Simulation summary

1. Na3InF6 (Fm-3m), at 5 GPa: r2SCAN meta-GGA theoretical min. direct gap 5.925 eV
2. ordered In0.5Al0.5Sb (I-42d), +1% equibiaxial strain in (001): HSE06 hybrid DFT theoretical band gap 1.09 eV
3. tetragonal ZrOS (P4/nmm), -1% biaxial strain in the (001) plane: DFT (PBE) (remark: without LO-TO splitting) highest Γ-point phonon frequency 564 cm^-1
4. Mg2TiGeO6 (R3): MACE-MPA-0+D3(BJ) (machine-learned potential) bulk modulus K 166 GPa
5. HfNbO4 (P-4m2), -2% biaxial strain in the (001) plane: DFT (PBE) mean atomic volume 10.7 Å³/atom
6. Fe3GaN (Pm-3m): DFT (PBE) total magnetic moment per atom 1.12 Bohr magnetons per atom
7. SnSi2 (I4/mmm): DFT (PBE) (remark: doubtful: it includes the strain energy of another functional's geometry) ΔH_f 0.39 eV/atom
8. ordered Ta0.5Nb0.5S4 (P422): DFT (PBEsol) elastic stiffness c33 176.3 GPa, elastic stiffness c44 42.59 GPa